{"formula": "tin impurity occupying silicon site 6, surrounded by 9 Ti, in an amorphous Ti0.62Si0.38 contact layer on silicon (sample 2)", "xc": "PET-MAD (a learned potential, unrelaxed)", "segregation energy relative to the bulk [eV]": 0.13}
{"formula": "As-for-Si substitution in layer 4 of a-Ti0.33(Si,Ge)0.67/Si0.5Ge0.5 interface sample 4 (site 1, NN: 1 Ge + 3 Si)", "xc": "HSE06 with spin–orbit coupling", "segregation energy relative to the bulk [eV]": -0.374, "change in n-type Schottky barrier height [eV]": -0.634}
{"formula": "oxygen on Tc_ML/Ru(0001)", "xc": "HSE06 (VASP)", "adsorption energy of oxygen at a coverage of 1/4 ML [eV]": -3.59, "work-function change Δφ at 1/4 monolayer [eV]": 0.11}
{"formula": "C hopping along S(for O)-Si⁴⁺-O at a Si(001)/SiO2 interface, model B (around 13: Si-O-Si 138° and 131°) at -3.0% strain", "xc": "r²SCAN (CP2K, on a learned potential's structure)", "energy of formation relative to the atom in the silicon crystal [eV]": 3.55, "reaction energy of the hop [eV]": 1.37}